First-principles data

* TaW3S2Se6 [Pm], I substituting for Se (site 5 of 6), 1 in 12: r²SCAN+rVV10+SOC (remark: doubtful: it includes the strain energy of another functional's geometry) ΔE_sub 1.50 eV
* Al6 As5 Sb1 [P-4m2], point defect Sn_Al (site 3 of 3), 1 in 12: DFT-r2SCAN ΔE_sub 1.78 eV
* Cu2 V3 [I4/mmm], point defect Pd_Cu, 1 in 10: DFT-HSE06 (remark: doubtful: it includes the strain energy of another functional's geometry) ΔE_sub -0.95 eV
* Bi1 Na2 O4 Sb1 [C2], point defect N_O (3-fold site), 1 in 16: WC (remark: doubtful: it includes the strain energy of another functional's geometry) ΔE_sub 4.17 eV
* Al1 Fe4 Si3 [P4/mmm], point defect Zn_Al, 1 in 4: DFT-r2SCAN ΔE_sub 1.55 eV
* Br1 Cl2 O1 Ta1 [C2/m], point defect Te_Cl (2-fold site), 1 in 12: HSE06+D3(BJ) ΔE_sub 2.90 eV
* Bi2 O4 Sr1 [C2/m], point defect Na_Sr, 1 in 4: vdW-DF2 (remark: doubtful: it includes the strain energy of another functional's geometry) ΔE_sub 4.79 eV
* Mg2 Pt1 Sn1 [P4/mmm], point defect Al_Pt, 1 in 8: DFT-HSE06 (remark: doubtful: it includes the strain energy of another functional's geometry) ΔE_sub 2.16 eV